DFT results

Q: What does transition-state theory on HSE06-D3(BJ)//r2SCAN+rVV10 give for the reaction O-H* + Ru(dmbd)(CO)3 → O-Ru(CO)3(dmbd·H)* (Ru(dmbd)(CO)3 = tricarbonyl(2,3-dimethylbutadiene)ruthenium) at a full inhibitor layer of acetic acid (bound by AcOH + OH* → C2H3O2* + H2O; 0.7 per nm²) on SiOCH, modeled as methylated amorphous SiO<sub>2</sub> with 2.8 Si-CH<sub>3</sub> and 1.4 OH per nm² (lateral cell area 1.45 nm², under 10 Pa of gas) (remark: not checked against measurements; an unconfirmed saddle; one patch of a glass that a learned potential made; the slab may have a lower form; with estimated vibrations)?
A: The log k (base 10, k in s⁻¹) for the surface reaction from the adsorbed state at 250 °C is -11.6.